Calculated properties

LDA gives FeLa4Sb2S10 (Pbcm) (remark: in its own antiferromagnetic order) a magnetic moment per atom of 0.00 μ_B/atom. r²SCAN+D3 gives YbB6 (Pm-3m) a magnetic moment per atom of 0.00 μ_B/atom.